formula  symmetry  system  method  result
LiNa2F3  Immm  -  PET-MAD-S 1.6+D3(BJ) (machine-learned potential)  elastic Debye temperature θD 538.4 K
MoWC  I-4m2  -  DFT (r2SCAN)  D(E) averaged from about 0.2 eV below to about 0.2 eV above EF 0.379 states/eV per atom; free-carrier plasma energy averaged over all directions 4.721 eV; Drude plasma frequency for light polarized in the basal plane 4.867 eV; c-axis Drude plasma frequency 4.414 eV; direction-averaged ρλ 12.03 10⁻¹⁶ Ω m²; product of resistivity and electron mean free path in the ab plane 11.75 10⁻¹⁶ Ω m²
wurtzite MgS  P63mc  -  DFT (PBEsol)  lowest optical phonon frequency at Γ (imaginary shown as negative) 85.29 cm^-1; Tr(κL)/3 at 300 K 29.27 W m⁻¹ K⁻¹; phonon thermal conductivity κph in the plane normal to c at 300 K 28.81 W m⁻¹ K⁻¹; c-axis lattice thermal conductivity at 300 K 30.18 W m⁻¹ K⁻¹; average κL at 300 K (isotopically pure) 30.57 W m⁻¹ K⁻¹
ordered Si0.5Ge0.25Sn0.25  P-4m2  biaxial ε∥ = +2%, (001) plane  DFT (PBEsol)  incompressibility 62 GPa